compound & system & method & remark & result \\
\hline
1L NbOClI (NbOI2 prototype) with alternating Cl and I bridges and Cl-bridged metal dimers & zero polar displacement, clamped to the polar-phase cell & r²SCAN & not checked against measurements & energy relative to the polar phase 41.70 meV per 8-atom cell \\
intermediate of the gas-phase reaction CoCp(CO)2 + Si(OCH3)(OSiH3)3 → Co(CH3O)(CO)2 + Si(OSiH3)3(cyclo[CHCHCHCHCH]) & singlet, with both the old and the new bonds; second reactant: a molecular model of a methoxy group; surface modeled: silica & r2SCAN-D4//ωB97X-D3(BJ) & not checked against measurements & H(298 K) − ΣH(free reactants, 298 K) 175.0 kJ mol⁻¹ \\
an SnS-type monolayer of PbSnSeTe (Sn and Se above, Pb and Te below) & relaxed from a polar start & LDA & not checked against measurements & VBM relative to the vacuum level above -4.631 eV; E_CBM w.r.t. the vacuum above the top surface -3.799 eV \\
Ga(CH3)(OH)2 + H2O → Ga(OH)3 + CH4 (gas-phase protonolysis) & - & r2SCAN-D4//ωB97X-D3(BJ) & - & reaction enthalpy ΔH_r (298 K) -61.0 kJ mol⁻¹ \\